Formula, Case, Functional, Remark, Electronic energy of the singlet state with respect to the triplet state [eV]
gaseous Ir(C5Me5)(CO), name: carbonyl(pentamethylcyclopentadienyl)iridium, PBE0-D3(BJ)//ωB97X-D3(BJ), "the singlet is spin-contaminated, so the true gap may differ much; a ground state's spin is unsure", 0.09
gaseous AuI2⁺, "triplet, cation of: gold diiodide", B2GP-PLYP-D3(BJ)//ωB97X-D3(BJ), "the singlet is spin-contaminated, so the true gap is probably about twice this; a ground state's spin is unsure", 0.02
gaseous Ru(acac)3⁺, "triplet, cation of: tris(acetylacetonato)ruthenium", B2GP-PLYP-D3(BJ)//ωB97X-D3(BJ), "the singlet is spin-contaminated, so the true gap is probably about twice this", 0.29
gaseous TaI2⁺, "triplet, cation of: tantalum diiodide", ωB97M-V//ωB97X-D3(BJ), "the singlet is spin-contaminated, so the true gap is probably about twice this", 0.15
gaseous NiOF⁻, "triplet, anion of: fluorooxonickel", ωB97M-V//ωB97X-D3(BJ), "the singlet is spin-contaminated, so the true gap is probably about twice this", 0.54
gaseous TaF(OH)⁻, "triplet, anion of: fluoro(hydroxo)tantalum", PBE0-D3(BJ)//ωB97X-D3(BJ), "the singlet is spin-contaminated, so the true gap is probably about twice this; a ground state's spin is unsure", 0.22
gaseous TiCp⁻, "triplet, anion of: (cyclopentadienyl)titanium", PBE0-D3(BJ)//ωB97X-D3(BJ), "the singlet is spin-contaminated, so the true gap is probably about twice this; a ground state's spin is unsure", 0.33
gaseous PO⁻, "triplet, anion of: phosphorus monoxide", PBE0-D3(BJ)//ωB97X-D3(BJ), "the singlet is spin-contaminated, so the true gap is probably about twice this", 0.23
gaseous MoOFCl, name: chlorofluorooxomolybdenum, B2GP-PLYP-D3(BJ)//ωB97X-D3(BJ), "the singlet is spin-contaminated, so the true gap is probably about twice this", 0.26
gaseous ReOF3, name: trifluorooxorhenium, PBE0-D3(BJ)//ωB97X-D3(BJ), "the singlet is spin-contaminated, so the true gap may differ much", 0.25
gaseous Cp⁺, "triplet, cation of: cyclopentadienyl radical", PBE0-D3(BJ)//ωB97X-D3(BJ), "the singlet is spin-contaminated, so the true gap is probably about twice this", 0.20
gaseous CN⁺, "triplet, cation of: cyano radical", B2GP-PLYP-D3(BJ)//ωB97X-D3(BJ), "the singlet is spin-contaminated, so the true gap is probably about twice this", 0.39
gaseous SnMe⁻, "triplet, anion of: methyltin", r²SCAN-D4//ωB97X-D3(BJ), "the singlet is spin-contaminated, so the true gap is probably about twice this", 0.19
gaseous Ta(NEtMe), name: (ethylmethylamido)tantalum, r²SCAN-D4//ωB97X-D3(BJ), "the singlet is spin-contaminated, so the true gap is probably about twice this", 0.31
gaseous SeF⁺, "triplet, cation of: selenium monofluoride", r²SCAN-D4//ωB97X-D3(BJ), "the singlet is spin-contaminated, so the true gap is probably about twice this", 0.38
gaseous Ir(chd)⁻, "triplet, anion of: (1,3-cyclohexadiene)iridium", r²SCAN-D4//ωB97X-D3(BJ), -, 0.26
gaseous RhO⁺, "triplet, cation of: rhodium monoxide", PBE0-D3(BJ)//ωB97X-D3(BJ), "the singlet is spin-contaminated, so the true gap is probably about twice this", 0.35
gaseous NiCl⁺, "triplet, cation of: nickel monochloride", PBE0-D3(BJ)//ωB97X-D3(BJ), "the singlet is spin-contaminated, so the true gap is probably about twice this", 0.51
gaseous Ru(NH2)2, name: diamidoruthenium, PBE0-D3(BJ)//ωB97X-D3(BJ), "the singlet is spin-contaminated, so the true gap is probably about twice this; a ground state's spin is unsure", 0.26
gaseous IO⁺, "triplet, cation of: iodine monoxide", B2GP-PLYP-D3(BJ)//ωB97X-D3(BJ), "the singlet is spin-contaminated, so the true gap is probably about twice this", 0.28
gaseous NbBr2⁺, "triplet, cation of: niobium dibromide", PBE0-D3(BJ)//ωB97X-D3(BJ), "the singlet is spin-contaminated, so the true gap is probably about twice this", 0.34
gaseous TaMeCl⁻, "triplet, anion of: chloro(methyl)tantalum", B2GP-PLYP-D3(BJ)//ωB97X-D3(BJ), "the singlet is spin-contaminated, so the true gap is probably about twice this; a ground state's spin is unsure", 0.22
gaseous TiCp2Cl⁻, "triplet, anion of: chlorobis(cyclopentadienyl)titanium", ωB97M-V//ωB97X-D3(BJ), "the singlet is spin-contaminated, so the true gap may differ much", 0.23
gaseous Ta(OMe)2⁺, "triplet, cation of: dimethoxotantalum", ωB97M-V//ωB97X-D3(BJ), "the singlet is spin-contaminated, so the true gap may differ much; a ground state's spin is unsure", -0.07